Calculated properties

When inverse Heusler Fe₂CoGe is calculated with AM05, the E_f is -0.22 eV/atom. We ran r2SCAN meta-GGA on La₄GePTe₂ (space group P2/m, monoclinic) and found that its E_f is -1.72 eV/atom.